Simulation summary

| Compound | Symmetry | Functional | Result |
|---|---|---|---|
| CrFe6Ge | Pm-3 | r2SCAN | mean Bader charge (Cr) 0.44 e; mean Bader charge (Fe) 0.01 e; mean Bader charge (Ge) -0.51 e |
| IrNiO4 | I4_1md | r2SCAN+U | width of hyperbolic range 0.00 eV; mean interband ε2 from 800 to 2500 nm 27 |
| Ba3SrGe2 | Ibam | r2SCAN | electron mass (along a) 0.090 m_e; electron mass (along c) 0.10 m_e; electron mass (along b) 1.2 m_e |
| InPdRhLa | P-3m1 | r2SCAN | plasma frequency 4.04 eV; rms Fermi velocity 4.94 ×10⁵ m/s; resistivity times mean free path 15.7 ×10⁻¹⁶ Ω m²; lowest plasma frequency 3.12 eV; highest plasma frequency 4.43 eV; resistivity times mean free path along best axis 13.7 ×10⁻¹⁶ Ω m² |
| C10H10CdCl2N2 | P2_1/c | r2SCAN+rVV10 | hole mass (along a) 0.91 m_e; hole mass (normal to the ab plane) 17 m_e; hole mass (along b) 30 m_e |
| Ba4CaMg5 | P4/mmm | r2SCAN | formation energy -0.05 eV per atom |
| VPb4Sb3O13 | Cm | r2SCAN+U | electrons per atom (filled shells, Sb 5s) 0.7; band centre from the valence band top (filled shells, Sb 5s) -10.03 eV; electrons per atom (filled shells, Sb 5p) 1.1; band centre from the valence band top (filled shells, Sb 5p) -6.71 eV; electrons per atom (filled shells, O 2p) 5.0; band centre from the valence band top (filled shells, O 2p) -4.34 eV |
| Rh2Ca2As | C2/c | r2SCAN | mean Bader charge (Ca) 1.35 e; mean Bader charge (Rh) -1.06 e; mean Bader charge (As) -0.58 e |